compound; system; functional; remark; ligand-uptake reaction energy [eV]
β-ZrF₄(100) slab with one ZrF₄ unit added; reaction Zr* + PEt3(g) → Zr(PEt3)* at the added Zr atom (originally bonded to 6 F), 1.54 nm² cell; r2SCAN+rVV10; "not checked against measurements; a state may be metastable"; -1.60
GaN(0001) with 75 % F coverage relative to top-layer Ga; reaction Ga* + F* + HBr(g) → GaBr* + HF(g) at a top Ga atom (originally bonded to 3 N and 3 F), 1.40 nm² cell; r2SCAN+rVV10; "not checked against measurements; the polar slab has an unscreened field"; -0.69